Simulation summary

| compound | symmetry | case | method | remark | result |
|---|---|---|---|---|---|
| zinc-blende gallium(III) arsenide | - | tellurium-on-arsenic substitution next to a gallium-on-arsenic antisite defect, ground-state structure at each charge state q | r2SCAN | the spin is unsure | algebraically smallest eigenvalue of Pij, the elastic dipole tensor, in the +1 charge state with EF at the valence-band edge (positive if the crystal expands) 1.2 eV; median eigenvalue of Pij for q = +1 and EF = Ev (positive = lattice expansion) 11.6 eV; largest elastic dipole eigenvalue at charge +1, Fermi energy at the valence-band maximum (positive if the lattice expands) 12.8 eV |
| bare Ru(0001) substrate | - | ordered monolayer of the phosphonic acid C10H6F17O3P (R-PO(OH)2 → RPO3H* + ½ H2, R = 1H,1H,2H,2H-perfluorodecyl), 2.27 × 10¹⁴ molecules/cm², 1 per cell | BEEF-vdW on rev-vdW-DF2 geometries | not checked against measurements | average reaction energy per adsorbate (uncoated surface and gas as reference, negative = favourable) -1.94 eV; WF of the uncoated surface 5.23 eV |
| HfO2:(Sc,W) in the polar Pca2₁ phase, on 12.5% and 6.25% of cation sites respectively | - | at zero stress, single quasirandom Hf26Sc4W2O64 supercell without domain walls, tensor axes: 1 long axis, 3 along P (P = 0 in fluorite) | LDA | not checked against measurements | e33 piezoelectric coefficient -1.60 C/m2; e31 piezoelectric coefficient -1.74 C/m2; e32 piezoelectric coefficient -1.55 C/m2; e15 piezoelectric coefficient -0.27 C/m2; e24 piezoelectric coefficient 0.67 C/m2 |
| Ag at the Σ5 (001) twist grain boundary in fcc Ir | - | substituting for Ir, 2.71 solute atoms per nm² | PBEsol + Landauer transport | the same calculation in r2SCAN missed its lab check on pure metals' clean boundaries; may not be converged | excess specific resistance relative to the clean boundary 0.149 fΩ m²; areal resistance 0.750 fΩ m²; mean electron reflectivity 60.5 %; area-normalized Landauer conductance 0.8063 ×10¹⁵ S/m² |
| the reaction AlH(CH3)2* → AlH(CH3)* + CH3* on Al/Ru-terminated RuAl(110) | - | - | rev-vdW-DF2 | this method puts whole depositions too far uphill | energy of reaction with all species adsorbed separately -0.41 eV |
| cleavage of Si2H6* into SiH3SiH2* + H* on a NbSi2(10-12) slab terminated by Si and pre-covered by 7.8 CH3O per nm² | - | surface cell area 1.53 nm² | harmonic transition-state theory on r2SCAN+rVV10//rev-vdW-DF2 | the same calculation in rev-vdW-DF2 missed its lab check on clean surfaces' barriers; the surface itself rearranges; an adsorbed state may be short-lived; it may split as it lands; the barrier may be far too high, as the top wasn't joined to the reactant; no saddle, as the path falls straight to the products | log10(kf/s⁻¹) at 200 °C -2.1; log10(kf/s⁻¹) at 300 °C -0.1; log10(kf/s⁻¹) at 400 °C 1.3 |
| 4H-silicon carbide | - | interstitial oxygen next to a scandium-on-silicon substitution, 4H polytype, charge -3, on the Si site with 4 C at 1.88 to 1.89 Å, atom: O with 3 Si at 1.76 to 1.78 Å, 1 Sc at 1.98 Å and 2 C at 2.29 Å, part of the defect | HSE06 ΔSCF on r2SCAN geometries | such values missed their lab check | ΔEB(O 1s) relative to O_C (q = +2) -5.28 eV |
| S vacancy with added F near the interface of amorphous HfO2 on monolayer WS2 | - | 1L-WS2 side of interface 1, defect-interface separation 1.5 Å | HSE06+D3(BJ) | one site in one model | total spin moment in charge state +1 0.00 μ_B; length of the shortest bond formed by the F atom, with W, charge state +1 2.201 Å; intrinsic atomic orbital (IAO) partial charge of F in charge state +1 -0.47 e |
| amorphous multicomponent oxide with In, Ga and Zn cations in a mole ratio of 1:4:1 | - | O atom (neighbours Ga at 1.85 Å (which has 4 O), Ga at 1.94 Å (4 O), In at 2.14 Å (5 O)), defect-free, melt-quenched sample 6, broadened by 1 eV, energy scale aligned to the experimental peak of ZnO | LAK with a full core hole on r2SCAN geometries | not checked against measurements; a learned potential made the glass | cross section at the 1st of 3 maxima in the O K-edge NEXAFS spectrum 1.14 Mb; peak absorption cross section at the oxygen K edge (2nd peak out of 3) 0.95 Mb; absolute height of the 3rd of 3 oxygen K-edge absorption peaks 0.38 Mb |
| Sn at the Rh/TiN coincidence phase boundary with (111) planes facing each other and Ti-terminated TiN | - | 1 solute per 1.00 nm², 16:13 surface unit cell match, twist angle 13.9°, TiN strain -0.4% and -0.4% | RPBE | the same calculation in r2SCAN missed its lab check; an idealized interface, with no sites tried inside the TiN; the conductor would break within itself first | Rice-Wang change in work of separation per solute atom, solute on the TiN fracture surface (negative if embrittling) -0.16 eV |
| FE PbTiO3 (tetragonal, P4mm, (001) orientation) between the Co-terminated faces of two CoAl(001) electrodes shorted together | - | N = 16 cation planes, terminations TiO2 (bottom) and PbO (top), CoAl electrodes, CsCl structure, in-plane lattice set by the film, sharp interfaces, single domain, P away from the top interface | RPBE on r2SCAN+rVV10 geometries | the same calculation in HSE06 missed its lab check; sensitive to spin; carriers spilled into the film in r2SCAN+rVV10, so barriers and fields reflect a pinned band edge, not the interface | electron injection barrier at the electrode from which the polarization points away 0.54 eV; electron barrier height for polarization directed toward the interface -0.36 eV; hole barrier Φh at the interface with negative bound polarization charge 1.20 eV; hole barrier height for polarization directed toward the interface 2.10 eV |
| Zn2SnO4 | P4122 | B on Sn's site | r2SCAN with HSE06 band edges | a charge may not be stable; the carriers may be the host's own; a further charge may be stable; this method missed its lab check | most positive thermodynamically stable charge state 3 e |
| intermediate of the gas-phase ligand exchange Pt(MeCp)(CH3)3 + Al(C2H5)3 → Pt(C2H5)(MeCp)(CH3)2 + Al(C2H5)2(CH3) | - | singlet, with both the reactant and the product bonds | PBE0-D3(BJ)//ωB97X-D3(BJ) | not checked against measurements | 298 K enthalpy referenced to the isolated reactants 28.2 kJ/mol |
| titanium monosilicide | Pnma, no. 62 | vanadium-on-titanium substitution | r2SCAN | - | q_Bader(V) 0.90 e; V magnetic moment 0 μ_B; V_rel -3.7 Å³; minimum V-Si distance 2.52 Å; minimum V-Ti distance 3.19 Å |
| transition state (MoCl5 + Si(OH)(NH2)3 → Mo(OSi(NH2)3)Cl4 + HCl, gas phase) | - | doublet path; second reactant: a molecular model of a silanol on nitride; surface modeled: silicon nitride | ωB97X-D3(BJ) | another of the model's groups binds in the highest saddle, which may lie too low | absolute frequency of the imaginary mode 517 1/cm; r_Mo–N (extra reactant–reactant bond) 2.23 Å; MBO of the extra Mo–N bond between the two reactants 0.61; Hirshfeld charge of the first reactant fragment -0.22 e |
| hafnia | Pca21, no. 29 | silicon-on-hafnium substitution next to a magnesium-on-hafnium substitution, charge -3, spin 1/2, about C1 symmetry, nucleus: Mg with 6 O at 2.11 to 2.27 Å, part of the defect, 3.19 Å from the atom with the most spin | HSE06 | the electron may be partly the host's own; the isotropic part lacks core polarization | ²⁵Mg isotropic hyperfine coupling constant -1.47 MHz; axial component b of the ²⁵Mg hyperfine tensor (A∥ = A_iso + 2b) -0.16 MHz |